DFT results

r²SCAN+rVV10 gives monoclinic AmCl3·6H2O (space group No. 13) an average net Bader charge per Am atom of 2.24 e, an average net Bader charge per O atom of -1.24 e, an average net Bader charge per H atom of 0.62 e and an average net Bader charge per Cl atom of -0.73 e.
r²SCAN shifted to the HSE06 gap predicts that Li3Zr4F19 (space group P-1) has a threshold energy for direct absorption of 1 per micrometer of 8.47 eV, a computed offset of the absorption onset above the band gap of 0.36 eV, a threshold energy for direct absorption of 10 per micrometer of 8.92 eV, an α at 589 nm (direct transitions only) of 0.00 per μm and an ideal solar conversion efficiency of a 0.5 micron thick PV cell without phonon-assisted absorption of 0.0 %.
r2SCAN meta-GGA predicts that La3AgSn3 (space group C2/m) has a resistivity–mean free path product along the worst axis of 72.7 ×10⁻¹⁶ Ω m².
r2SCAN meta-GGA gives tetragonal CaPRu2Si (space group No. 107) an interband imaginary permittivity ε″ at 0.5 eV of 24, an interband imaginary permittivity ε″ at 0.75 eV of 17, an interband imaginary permittivity ε″ at 1 eV of 16, an interband imaginary permittivity ε″ at 1.25 eV of 15, an interband imaginary permittivity ε″ at 1.5 eV of 12 and an interband imaginary permittivity ε″ at 2 eV of 17.
r2SCAN meta-GGA gives tetragonal GaPt9Sn2 (space group No. 123) an average net Bader charge per Pt atom of -0.39 e, an average net Bader charge per Ga atom of 0.99 e and an average net Bader charge per Sn atom of 1.25 e.
r2SCAN meta-GGA predicts that CaScIr (space group P4/nmm) has a resistivity–mean free path product along the worst axis of 35.7 ×10⁻¹⁶ Ω m².
r²SCAN+rVV10 predicts that monoclinic CuSbSrTe3 (space group No. 11) has a ΔE_hull of 60 meV/atom, a cohesive energy (E_coh) of 3.42 eV atom⁻¹, a mass density of 5.95 g cm⁻³ and an energy of formation including the spin-orbit interaction of -0.679 eV atom⁻¹.
r2SCAN meta-GGA predicts that hexagonal ScYZn4 (space group No. 191) has a width of the energy range where the principal components of Re ε differ in sign of 0.00 eV and an average imaginary part of the interband relative permittivity (800–2500 nm) of 35.
r2SCAN meta-GGA predicts that tetragonal AuNb2Rh (space group No. 123) has an average Bader volume per Nb atom of 14.1 Å3, an average Bader volume per Rh atom of 17.4 Å3 and an average Bader volume per Au atom of 20.2 Å3.
r2SCAN meta-GGA gives CaY2Ni4In2 (space group C2/m) an interband imaginary permittivity ε″ at 0.5 eV of 82, an interband imaginary permittivity ε″ at 0.75 eV of 52, an interband imaginary permittivity ε″ at 1 eV of 32, an interband imaginary permittivity ε″ at 1.25 eV of 22, an interband imaginary permittivity ε″ at 1.5 eV of 18 and an interband imaginary permittivity ε″ at 2 eV of 15.
r2SCAN meta-GGA predicts that orthorhombic PtW (space group No. 51) has an unscreened Drude plasma energy of 5.22 eV, a minimum unscreened plasma energy over polarizations of 3.18 eV, a lowest plasmon energy of 14.56 eV, an absorptance averaged over the solar spectrum in the opaque limit of 42 %, a T_lum (film thickness 10 nm) of 20 % and a width of the energy range where the principal components of Re ε differ in sign of 0.00 eV.
r2SCAN meta-GGA predicts that hexagonal Mg5Pd2 (space group No. 194) has an interband imaginary permittivity ε″ at 0.5 eV of 115, an interband imaginary permittivity ε″ at 0.75 eV of 58, an interband imaginary permittivity ε″ at 1 eV of 35, an interband imaginary permittivity ε″ at 1.25 eV of 22, an interband imaginary permittivity ε″ at 1.5 eV of 18 and an interband imaginary permittivity ε″ at 2 eV of 12.